First-principles data

| crystal | space group | theory | mean electronic relative permittivity | long-wavelength refractive index (mean over directions) |
|---|---|---|---|---|
| TlSbF6 | No. 12 | GGA-PBEsol | 2.004 | 1.415 |